First-principles data

cubic Sr₂Ir₂O₇ (space group Fd3̄m, cubic), neutral Ir monovacancy (VIr), 44-atom cell, chemical potentials of the pure elements by SOGGA11 (remark: doubtful: it includes the strain energy of another functional's geometry) -> formation energy 3.73 eV
Cs2TaF2Br4 (space group C2/m), (110) surface, 12.2 Å film by DFT (PBEsol) -> calculated band gap 0.00 eV